First-principles data

Q: What does r²SCAN give for TlGeSbO6 (P-31c, No. 163)?
A: The electrons per atom (filled shells, Tl 6s) is 0.8, the band centre from the valence band top (filled shells, Tl 6s) is -5.36 eV, the electrons per atom (filled shells, Tl 6p) is 0.7, the band centre from the valence band top (filled shells, Tl 6p) is -3.08 eV, the electrons per atom (filled shells, Ge 4s) is 0.6 and the band centre from the valence band top (filled shells, Ge 4s) is -7.21 eV.

Q: What does r²SCAN give for MgPdAu (P63/mmc)?
A: The electrons per atom (filled shells, Pd 4d) is 9.6, the band centre from the Fermi level (filled shells, Pd 4d) is -2.50 eV, the electrons per atom (filled shells, Au 5d) is 9.8 and the band centre from the Fermi level (filled shells, Au 5d) is -4.91 eV.

Q: What does r2SCAN+rVV10 give for K5AmTaP4 (Cc)?
A: The electrons per atom (filled shells, P 3p) is 4.3 and the band centre from the valence band top (filled shells, P 3p) is -2.26 eV.

Q: What does r²SCAN give for intermetallic RhPd5Al6 (Cmmm, No. 65)?
A: The electrons per atom (filled shells, Rh 4d) is 8.6, the band centre from the Fermi level (filled shells, Rh 4d) is -3.08 eV, the electrons per atom (filled shells, Pd 4d) is 9.4, the band centre from the Fermi level (filled shells, Pd 4d) is -4.17 eV, the electrons per atom (filled shells, Al 3p) is 2.1 and the band centre from the Fermi level (filled shells, Al 3p) is -4.41 eV.

Q: What does r²SCAN give for Mn21Ga2C6 (manganese gallium carbide) (C2, No. 5)?
A: The electrons per atom (filled shells, Mn 3d) is 5.7, the band centre from the Fermi level (filled shells, Mn 3d) is -2.83 eV, the electrons per atom (filled shells, Ga 4s) is 1.3, the band centre from the Fermi level (filled shells, Ga 4s) is -7.61 eV, the electrons per atom (filled shells, Ga 4p) is 2.9 and the band centre from the Fermi level (filled shells, Ga 4p) is -3.60 eV.

Task: estimate the r2SCAN+rVV10 result for C5H11NO2S (P21, No. 4).
Answer: electrons per atom (filled shells, C 2p) 2.8, band centre from the valence band top (filled shells, C 2p) -5.51 eV, electrons per atom (filled shells, H 1s) 0.6, band centre from the valence band top (filled shells, H 1s) -6.06 eV, electrons per atom (filled shells, O 2p) 4.7 and band centre from the valence band top (filled shells, O 2p) -3.29 eV

Task: estimate the r²SCAN result for BaMnGe (P4/nmm).
Answer: electrons per atom (filled shells, Ge 4p) 4.1 and band centre from the Fermi level (filled shells, Ge 4p) -1.96 eV

Task: estimate the r²SCAN result for intermetallic MgPd2Ga8 (C2/m, No. 12).
Answer: electrons per atom (filled shells, Pd 4d) 9.3, band centre from the Fermi level (filled shells, Pd 4d) -4.20 eV, electrons per atom (filled shells, Ga 4s) 1.2, band centre from the Fermi level (filled shells, Ga 4s) -6.26 eV, electrons per atom (filled shells, Ga 4p) 2.0 and band centre from the Fermi level (filled shells, Ga 4p) -4.04 eV

Task: estimate the r²SCAN result for Co2SbAs (Pmma).
Answer: electrons per atom (filled shells, As 4s) 1.7, band centre from the Fermi level (filled shells, As 4s) -11.43 eV, electrons per atom (filled shells, As 4p) 3.6 and band centre from the Fermi level (filled shells, As 4p) -3.91 eV

Q: What does r²SCAN give for Pd12CuB4 (Im-3)?
A: The electrons per atom (filled shells, Pd 4d) is 9.2, the band centre from the Fermi level (filled shells, Pd 4d) is -2.99 eV, the electrons per atom (filled shells, Cu 3d) is 9.8, the band centre from the Fermi level (filled shells, Cu 3d) is -1.87 eV, the electrons per atom (filled shells, B 2p) is 2.3 and the band centre from the Fermi level (filled shells, B 2p) is -4.75 eV.

Task: estimate the r²SCAN result for Ra2CdB6O12 (R-3, No. 148).
Answer: electrons per atom (filled shells, Cd 4d) 10, band centre from the valence band top (filled shells, Cd 4d) -5.59 eV, electrons per atom (filled shells, B 2p) 1.1, band centre from the valence band top (filled shells, B 2p) -5.00 eV, electrons per atom (filled shells, O 2p) 5.0 and band centre from the valence band top (filled shells, O 2p) -2.97 eV

Q: What does r2SCAN+rVV10 give for C4H10I3NZr (P-1, No. 2)?
A: The electrons per atom (filled shells, C 2p) is 3.1, the band centre from the valence band top (filled shells, C 2p) is -4.94 eV, the electrons per atom (filled shells, I 5p) is 5.3 and the band centre from the valence band top (filled shells, I 5p) is -1.73 eV.